DFT results

With transition-state theory on RPBE//r²SCAN+rVV10, we obtain for the reaction N-H* + ZrCl4 → N-ZrCl3* + HCl (first ligand exchange) on β-Si3N4(0001) terminated with 6.0 NH2 and 6.0 NH groups per nm² (periodic surface cell, 1.50 nm²) (remark: r2SCAN+rVV10 missed its lab check on barriers; a higher saddle may lie on the way; other bonds change too; the products lie above the transition state) a log10 of the rate constant in s⁻¹ from the adsorbed state at 100 °C of -3.8, a log10 of the rate constant in s⁻¹ from the adsorbed state at 200 °C of -0.2, a log10 of the rate constant in s⁻¹ from the adsorbed state at 300 °C of 2.1 and a log10 of the rate constant in s⁻¹ from the adsorbed state at 400 °C of 3.8. With transition-state theory on r²SCAN+rVV10, we obtain for the reaction Te (adatom) + P (top layer) → Te (top layer) + P (adatom) (an adatom's exchange into the top layer) on clean InP(110) (1.47 nm² cell) (remark: not checked against measurements; a lower path may exist) a log k (base 10, s⁻¹), 400 °C of 0.7, a log k (base 10, s⁻¹), 550 °C of 2.9 and a log k (base 10, s⁻¹), 700 °C of 4.5. With transition-state theory on HSE06-D3(BJ)//r²SCAN+rVV10, we obtain for the reaction SiH2Cl2(g) → SiHCl2* + H* (dissociative adsorption) at the two atoms of one dimer (bare Si and bare Si) on clean Si(001)-2x1, one Sn in the nearest non-bonded like site of the top layer (periodic surface cell, 2.36 nm²) (remark: r2SCAN+rVV10 missed its lab check on barriers) a log10 of the rate constant in s⁻¹ from the adsorbed state at 800 °C of 10.5 and a log10 of the rate constant in s⁻¹ from the adsorbed state at 1000 °C of 10.8. Calculations on the reaction PH3(g) → PH2* + H* (dissociative adsorption) at two neighbouring rebonded atoms at a step's foot (bare Ge and bare Ge) on stepped Si(001)-(2×1) with rebonded SB steps, H-terminated except at the reaction site (periodic surface cell, 4.73 nm²) with transition-state theory on rev-vdW-DF2//r²SCAN+rVV10 (remark: r2SCAN+rVV10 missed its lab check on barriers) yield a log10 of the rate constant in s⁻¹ from the adsorbed state at 400 °C of 10.7, a log10 of the rate constant in s⁻¹ from the adsorbed state at 600 °C of 11.1, a log10 of the rate constant in s⁻¹ from the adsorbed state at 800 °C of 11.3 and a log10 of the rate constant in s⁻¹ from the adsorbed state at 1000 °C of 11.4. Calculations on the reaction O-SiPh(OMe)2* + H2O → O-SiPh(OH)(OMe)* + MeOH (co-reactant's ligand exchange; following O-H* + SiPh(OMe)3 → O-SiPh(OMe)2* + MeOH; the grafted Si is bonded to one O of the surface) on amorphous SiO2 with a surface OH concentration of 4.1 per nm² (periodic surface cell, 1.45 nm²) with transition-state theory on rev-vdW-DF2//r²SCAN+rVV10 (remark: r2SCAN+rVV10 missed its lab check on barriers; a higher saddle may lie on the way; one patch of a glass that a learned potential made) yield a log10 of the rate constant in s⁻¹ from the adsorbed state at 300 °C of 2.2 and a log10 of the rate constant in s⁻¹ from the adsorbed state at 400 °C of 3.5. Calculations on the reaction H* + H* → H2(g) (recombinative desorption) at neighbouring atoms of two dimers in one row (Ge-H and Sn-H) on otherwise clean germanium (001)-(2×1) surface (periodic surface cell, 2.56 nm²) with transition-state theory on RPBE//r²SCAN+rVV10 (remark: r2SCAN+rVV10 missed its lab check on barriers) yield a log k (base 10, s⁻¹), 300 °C of 4.5, a log k (base 10, s⁻¹), 400 °C of 5.8 and a log k (base 10, s⁻¹), 500 °C of 6.8. With transition-state theory on r²SCAN+rVV10, we obtain for the reaction C (second layer) + Si (top layer) → C (top layer) + Si (second layer) (direct exchange between the top two layers; the two bonded atoms swap places directly, with no adatom or vacancy to help) on clean Si(001)-(2×1) surface, εxx = εyy = +1.5% (periodic surface cell, 2.44 nm²) (remark: not checked against measurements) a log10 k (s⁻¹) for barrier crossing starting from an intermediate, 400 °C of 1.9, a log10 k (s⁻¹) for barrier crossing starting from an intermediate, 600 °C of 4.5, a log10 k (s⁻¹) for barrier crossing starting from an intermediate, 800 °C of 6.1 and a log10 k (s⁻¹) for barrier crossing starting from an intermediate, 1000 °C of 7.3. With transition-state theory on rev-vdW-DF2//r²SCAN+rVV10, we obtain for the reaction HfCl4 → HfCl3* + Cl* (dissociative adsorption) on clean Ge(100)-p(2×2) with buckled dimers (periodic surface cell, 1.28 nm²) (remark: r2SCAN+rVV10 missed its lab check on barriers) a log10 of the rate constant in s⁻¹ from the adsorbed state at 100 °C of 10.1, a log10 of the rate constant in s⁻¹ from the adsorbed state at 200 °C of 10.6, a log10 of the rate constant in s⁻¹ from the adsorbed state at 300 °C of 11.0 and a log10 of the rate constant in s⁻¹ from the adsorbed state at 400 °C of 11.2. With transition-state theory on HSE06-D3(BJ)//r²SCAN+rVV10, we obtain for the reaction O-H* + Si(nPr)(OMe)3 → O-Si(nPr)(OMe)2* + MeOH (first ligand exchange) on hydroxylated HfO2 (monoclinic) (-111), 2.3 terminal + 2.3 bridging OH/nm^2 (periodic surface cell, 1.31 nm²) (remark: r2SCAN+rVV10 missed its lab check on barriers; a lower path may exist) a log10 of the rate constant in s⁻¹ from the adsorbed state at 100 °C of 5.5, a log10 of the rate constant in s⁻¹ from the adsorbed state at 200 °C of 7.2, a log10 of the rate constant in s⁻¹ from the adsorbed state at 300 °C of 8.2 and a log10 of the rate constant in s⁻¹ from the adsorbed state at 400 °C of 9.0. With transition-state theory on r²SCAN+rVV10, we obtain for the reaction O-ZrCl3* + H2O → O-ZrCl2(OH)* + HCl (co-reactant's ligand exchange; following O-H* + ZrCl4 → O-ZrCl3* + HCl; the grafted Zr is bonded to one O and one OH of the surface) on amorphous InGaZnO4 with a surface OH concentration of 6.9 per nm² (periodic surface cell, 1.16 nm²) (remark: this method missed its lab check on barriers; a higher saddle may lie on the way; one patch of a glass that a learned potential made; other bonds change too; the products lie above the transition state; the reference surface relaxed to a lower form) a log10 of the rate constant in s⁻¹ from the adsorbed state at 400 °C of 5.7. With transition-state theory on HSE06-D3(BJ)//r²SCAN+rVV10 with a CCSD(T) cluster correction, we obtain for the reaction Si-H* + AlMe2Cl → Si-AlMeCl* + CH4 (ligand exchange on a hydrogen-ended surface) on Si(100)-2×1 slab with the dangling bond of every dimer atom saturated by one H (slab area 1.18 nm² per cell) (remark: not checked against measurements) a log10 of the rate constant (s⁻¹) for reaction from the adsorbed state at 300 °C of -0.5 and a log10 of the rate constant (s⁻¹) for reaction from the adsorbed state at 400 °C of 1.3. With transition-state theory on r²SCAN+rVV10, we obtain for the reaction N-H* + N-AlMeCl* → (N)2AlCl* + CH4 (later ligand exchange; following N-H* + AlMe2Cl → N-AlMeCl* + CH4; the grafted Al is bonded to one N and one NH2 of the surface) on AlN(10-10), outermost Al atoms each bonded to one NH2, outermost N atoms each bonded to one H (periodic surface cell, 0.93 nm²) (remark: this method missed its lab check on barriers; may be largely strain) a log k (base 10, s⁻¹), 100 °C of -7.8, a log k (base 10, s⁻¹), 200 °C of -3.4, a log k (base 10, s⁻¹), 300 °C of -0.6 and a log k (base 10, s⁻¹), 400 °C of 1.4. Calculations on the reaction C5H5* → C5H4* + H* (ligand's decomposition on a metal; following CpH → C5H5* + H) on clean ruthenium (0001) surface (periodic surface cell, 1.01 nm²) with transition-state theory on r²SCAN+rVV10 yield a log k (base 10, s⁻¹), 100 °C of 2.5, a log k (base 10, s⁻¹), 200 °C of 4.7, a log k (base 10, s⁻¹), 300 °C of 6.2 and a log k (base 10, s⁻¹), 400 °C of 7.2. Calculations on the reaction O-HfCl3* + H2O → O-HfCl2(OH)* + HCl (co-reactant's ligand exchange; following O-H* + HfCl4 → O-HfCl3* + HCl; the grafted Hf is bonded to one O and two OH of the surface) on hydroxylated hexagonal-phase La2O3 (0001) (OH coverage = 10.0 nm⁻²) (periodic surface cell, 1.20 nm²) with transition-state theory on ωB97M-V//r²SCAN+rVV10 (remark: r2SCAN+rVV10 missed its lab check on barriers; a higher saddle may lie on the way; a lower path may exist; the barrier may be largely the molecule's release from another site) yield a log10 of the rate constant in s⁻¹ from the adsorbed state at 400 °C of -1.1. With transition-state theory on r²SCAN+rVV10, we obtain for the reaction Al(CH3)3(g) → Al(CH3)2* + CH3* (dissociative adsorption; Al(CH3)2 goes to the Ga atom and CH3 to the As atom) at two top atoms that surface each other across a trough (bare Ga and bare As) on GaAs(110) clean surface (periodic surface cell, 1.35 nm²) (remark: this method missed its lab check on barriers) a log10 of the rate constant in s⁻¹ from the adsorbed state at 400 °C of -3.6, a log10 of the rate constant in s⁻¹ from the adsorbed state at 550 °C of -0.5 and a log10 of the rate constant in s⁻¹ from the adsorbed state at 700 °C of 1.7. Calculations on the reaction H* + H* → H2(g) (recombinative desorption) at two bonded surface atoms (Ga-H and N-H) on otherwise adsorbate-free GaN(10-10) surface (periodic surface cell, 1.32 nm²) with transition-state theory on RPBE//r²SCAN+rVV10 (remark: r2SCAN+rVV10 missed its lab check on barriers) yield a log k (base 10, s⁻¹), 700 °C of 1.6, a log k (base 10, s⁻¹), 900 °C of 3.6 and a log k (base 10, s⁻¹), 1100 °C of 5.1. With transition-state theory on HSE06-D3(BJ)//r²SCAN+rVV10, we obtain for the reaction Cl(g) + H* → HCl(g) (abstraction by a radical) at a surface Ge atom on H-covered Ge(111) (1.25 nm² cell) (remark: r2SCAN+rVV10 missed its lab check on barriers) a log10 of the rate constant in s⁻¹ from the adsorbed state at 300 °C of 9.9, a log10 of the rate constant in s⁻¹ from the adsorbed state at 400 °C of 10.4 and a log10 of the rate constant in s⁻¹ from the adsorbed state at 500 °C of 10.9. With transition-state theory on rev-vdW-DF2//r²SCAN+rVV10, we obtain for the reaction Si2H6(g) + H* → SiH3* + SiH4(g) (exchange with a surface group; the molecule's Si atom gives one of its own H atoms to the leaving group, and takes the surface's) at a surface Si atom on strained Si0.75Ge0.25(001)-(2×1):H, lattice-matched in plane to Si (strain −1.0%) (periodic surface cell, 2.36 nm²) (remark: not checked against measurements; one random arrangement of the alloy) a log10 of the rate constant in s⁻¹ from the adsorbed state at 800 °C of 4.5. Calculations on the etch step *PtCl + *Cl → PtCl2(g) (the Pt is an adatom, and takes Cl from the terrace) on Pt(111) bearing 3.7 terrace Cl per nm² (1.07 nm^2 surface supercell) with transition-state theory on RPBE//r²SCAN+rVV10 (remark: not checked against measurements; a higher saddle may lie on the way; its electronic state is in doubt; the products lie above the transition state; the saddle may be that of another motion) yield a base-10 logarithm of the rate constant over the barrier, in s⁻¹, at 25 °C of 7.0, a base-10 logarithm of the rate constant over the barrier, in s⁻¹, at 250 °C of 9.4 and a base-10 logarithm of the rate constant over the barrier, in s⁻¹, at 600 °C of 10.7. With transition-state theory on RPBE//r²SCAN+rVV10, we obtain for the reaction O-H* + AlH3(NEtMe2) → O-AlH2(NEtMe2)* + H2 (first ligand exchange) on hydroxyl-terminated α-Al2O3(0001), 15.3 bridging OH per nm² (periodic surface cell, 1.37 nm²) (remark: r2SCAN+rVV10 missed its lab check on barriers) a log10 of the rate constant in s⁻¹ from the adsorbed state at 100 °C of 3.6, a log10 of the rate constant in s⁻¹ from the adsorbed state at 200 °C of 5.5 and a log10 of the rate constant in s⁻¹ from the adsorbed state at 300 °C of 6.8. With transition-state theory on r²SCAN+rVV10, we obtain for the reaction Mg(C5H5)2(g) + NH2* → NH(MgC5H5)* + C5H6(g) (exchange with a surface group; the two bonds swap partners) at a surface Ga atom on otherwise adsorbate-free In0.25Ga0.75N(10-10) surface (H on an adjacent N, 1.39 nm² surface cell) (remark: not checked against measurements; a higher saddle may lie on the way; a lower path may exist; crowded by its periodic images; one random arrangement of the alloy; the products lie above the transition state; the saddle covers only a later part of the step) a base-10 logarithm of the rate constant (s⁻¹) at 700 °C, with the start of the path as the reference state of 4.5, a base-10 logarithm of the rate constant (s⁻¹) at 900 °C, with the start of the path as the reference state of 6.0 and a base-10 logarithm of the rate constant (s⁻¹) at 1100 °C, with the start of the path as the reference state of 7.1.